Simulation summary

hybrid DFT (HSE06) gives LaSc$_5$Zn$_4$ [P4/mmm] a calculated band gap of 0.00 eV.
optB86b-vdW+SOC predicts that Np$_2$Se$_5$ [P4$_2$/nmc] (remark: doubtful: the k-mesh, or the interpolation on it, may be too coarse) has a net moment of 0.79 μB/atom.
hybrid DFT (HSE06) gives Bi$_3$GaO$_6$ (001) [P2$_1$/c] (12.2 Å film) a calculated band gap of 2.96 eV.
hybrid DFT (HSE06) predicts that 9R lithium (0001) [R$\bar{3}$m] (22.3 Å film) has a density of states within about 0.2 eV of the Fermi level of 0.415 states/eV per atom.